First-principles data

Compound	Symmetry	Case	Functional	Calculated bandgap [eV]
BAlPSb	I2_12_12_1, #24	-	TASK	0.8
La2SeO5	Aem2, #39	-	r2SCAN+rVV10	3.8
intermetallic TiNb2Cd	P4_2/mmc, #131	-	PBEsol+SOC	0.0
Sr2Pd3CuBi4	P-4m2	-0.8% uniaxial strain along [100]	HSE06	0.0
Fe2Al3Ga	C2	-	HSE06	0.7
calcium bismuth oxide (Ca4Bi2O)	I4/mmm, #139	-	TPSSh	1.4
intermetallic Fe3Co4Mn3	P3m1, #156	-	HSE06	0.0
ordered AlAs0.75Sb0.25	I2_12_12_1, #24	-	PBEsol	1.2
magnesium hafnium zirconium antimonide (Mg2HfZrSb4)	P2/m, #10	-	SCAN+rVV10	0.0
intermetallic TiAu6Ag	C2/m, #12	-	r2SCAN	0.0
indium copper oxide (In3CuO)	P4/mbm, #127	at the lattice parameters of Sc3CuO	LDA	0.0
indium copper bismuth antimonide (In2Cu2BiSb)	P-4m2, #115	under 4 GPa	sX-LDA	0.0
Hf4Zn2Cd5	P2/m	on the lattice of Hf4Zn2In5	HSE06	0.0
Zn2Cd2Se3Te	C2, #5	-	HSE06	1.8
AuCa2O2I	R-3m, #166	+1.5% biaxial (10-10) strain at constant perpendicular cell length	HSE06	2.8
barium lead chloride (BaPbCl4)	P4/mmm, #123	-	GW (G0W0 from HSE06)	5.3